First-principles data

| Crystal | Space group | Case | Method | Result |
|---|---|---|---|---|
| Ba2ZnF6 | P-3m1 | uniaxially strained by +1.5% along [0001], zero transverse strain | BLYP | computed smallest direct gap 5.960 eV |
| NbRu3 | P63/mmc | - | DFT (r2SCAN) | DOS within ~0.2 eV of EF 1.293 states/eV per atom |
| Zn4SeSPo2 | I-4 | uniaxially strained by +2% along [110] | PBEsol+D3 | elastic strain energy 1.961 meV atom⁻¹; applied uniaxial stress (σ > 0 for tension) 1.091 GPa |
| BiNbO4 | Cmc21 | - | DFT (r2SCAN) | formation energy from the elements -2.28 eV per atom |